r2SCAN meta-GGA gives AgLiHgSiS4 [I-4, no. 82] a lowest optical phonon at the zone centre (negative if imaginary) of 34.40 cm⁻¹. r2SCAN+rVV10 predicts that Fe3Co4Ge [P4/mmm, no. 123] has a density of states within about 0.2 eV of the Fermi level of 0.271 states/eV per atom, a spin polarisation near the Fermi level of 13.82 % and a largest spin moment on one atom of 3.153 μB. EAM (force field) predicts that FeNi5 [P4/mmm] has a bulk modulus of 166 GPa. r2SCAN+SOC gives Mg2RhIn3 [R-3m, no. 166] a formation energy of -0.19 eV per atom. r2SCAN meta-GGA predicts that SrV2PdO8 [P-3] has a lattice constant a of 5.131 Å, a lattice constant c of 7.038 Å, a density of 4.386 g/cm³ and a mean distance to the nearest neighbour of 1.809 Å. HSE06 hybrid DFT gives Na2ScPS4 [P2/m, no. 10] a computed band gap of 1.66 eV. rVV10 predicts that 3R-ZnIn2S4 has a lowest optical phonon at the zone centre (negative if imaginary) of 30.35 cm⁻¹. SevenNet-0 (machine-learned potential) predicts that Mn2PtGe [P4/mmm, no. 123] (-1.2% axial strain in the [100] direction) has a volume of 14.7 Å³ per atom. HSE03 gives Ta3MoAl2C2 [P3m1] a computed band gap of 0.00 eV. RPA@r2SCAN predicts that Pt2Au [I4/mmm, no. 139] has a formation energy of 0.06 eV per atom. HISS gives SrGeBr6 [Fm-3m, no. 225] a lowest optical phonon at the zone centre (negative if imaginary) of -35.60 cm⁻¹. PET-MAD-S 1.6+D3(BJ) (machine-learned potential) gives YTeBr [Pmmn, no. 59] ((001) biaxial strain, ε = +1%) a volume of 35.1 Å³ per atom. BEEF-vdW predicts that Ta3W5 [I-4m2, no. 119] has a density of states within about 0.2 eV of the Fermi level of 0.473 states/eV per atom. r2SCAN meta-GGA gives GaAlAs2 [P2/m, no. 10] a density of 4.364 g/cm³, a mean distance to the nearest neighbour of 2.464 Å, a lattice constant a of 6.959 Å, a lattice constant b of 4.021 Å, a lattice constant c of 7.094 Å and a β of the conventional cell of 109.1 °. GW (G₀W₀@r2SCAN) gives CsKRb2Mg4P4 [I4mm, no. 107] a computed band gap of 2.67 eV. r2SCAN meta-GGA gives YNbP2 [R-3m, no. 166] a density of states within about 0.2 eV of the Fermi level of 0.365 states/eV per atom, a mean Fermi velocity of 4.603 10⁵ m/s, a Drude plasma energy (mean over directions) of 3.503 eV, a Drude plasma energy (in the basal plane) of 3.720 eV, a Drude plasma energy (along c) of 3.022 eV and a resistivity times mean free path, ρλ (mean over directions) of 19.97 10⁻¹⁶ Ω m². DFT (PBEsol) gives Mg2KInS4 [I-42m, no. 121] (remark: doubtful) a hole mass (harmonic mean over directions) of 0.960 m_e. r2SCAN meta-GGA gives BaP2B2O7 [R-3m, no. 166] a density of 3.807 g/cm³, a mean distance to the nearest neighbour of 1.610 Å, a lattice constant a of 4.818 Å, a lattice constant c of 21.67 Å and a mean distance from the P site to its 3 nearest neighbours of 1.636 Å. MS0 gives RbScO2 [P63/mmc, no. 194] (+1% axial strain in the [1-100] direction) an energy relative to the unstrained cell of 0.769 meV/atom and a uniaxial stress, positive in tension of 2.016 GPa. HSE06 hybrid DFT gives Ba3PtO4 [I4/mmm] (-1% biaxial strain in the (001) plane) a computed smallest direct gap of 2.949 eV, an energy relative to the unstrained cell of 3.660 meV/atom and a mean in-plane stress, positive in tension of -3.302 GPa. rSCAN gives Be5Sc [P6/mmm] a volume of 10.4 Å³ per atom. r2SCAN meta-GGA predicts that Hf4PdIn [P2/m, no. 10] has a density of states within about 0.4 eV of the Fermi level of 0.681 states/eV per atom and a highest zone-centre vibration of the computed cell of 192.0 cm⁻¹. HSEsol+SOC predicts that LuScN2 [Cmmm] has a computed band gap of 0.70 eV. DFT (PBEsol) predicts that Mg2Y [I4/mmm, no. 139] has a resistivity times mean free path, ρλ (mean over directions) of 11.22 10⁻¹⁶ Ω m², a resistivity times mean free path, ρλ (in the basal plane) of 10.20 10⁻¹⁶ Ω m², a resistivity times mean free path, ρλ (along c) of 14.06 10⁻¹⁶ Ω m², a Poisson's ratio (Hill average) of 0.276, a longitudinal speed of sound in a polycrystal of 4.791 km/s and a transverse speed of sound in a polycrystal of 2.665 km/s. DFT (PBEsol) gives M'-YTaO4 [P2/c, no. 13] a lowest optical phonon at the zone centre (negative if imaginary) of 118.7 cm⁻¹, a mean lattice thermal conductivity at 300 K of 6.336 W/(m K) and a mean lattice thermal conductivity at 300 K with a single isotope of each element of 6.339 W/(m K). HSE12 gives Zn2In [Cmcm, no. 63] (remark: without LO-TO splitting) a highest zone-center phonon of 146 cm⁻¹. r2SCAN+rVV10 gives Sr2CuI6 [C2/m, no. 12] a volume of 35.6 Å³ per atom. PET-MAD-S 1.6 (machine-learned potential) predicts that PtAu2Zn3 [P4/mmm] (remark: without LO-TO splitting) has a highest zone-center phonon of 195 cm⁻¹. GW (G₀W₀@HSE06) predicts that Ca2AgO6I [R3] (+4.5% uniaxial strain along [1-100]) has a computed smallest direct gap of 3.960 eV. PET-OMat-S (machine-learned potential) predicts that GaAlNP [P-4m2, no. 115] has a shear modulus (Hill average) of 65.80 GPa, a Young's modulus (Hill average) of 164.9 GPa, an elastic constant C11 of 226.0 GPa, an elastic constant C12 of 28.60 GPa, an elastic constant C13 of 83.00 GPa and an elastic constant C33 of 159.6 GPa. DFT (PBEsol) gives Ag3Cu2 [C2/m, no. 12] a volume of 14.6 Å³ per atom. HSE06 hybrid DFT predicts that LaSc2Ga3 [P4/mmm, no. 123] ((001) biaxial strain, ε = -1.6%) has a volume of 20.9 Å³ per atom.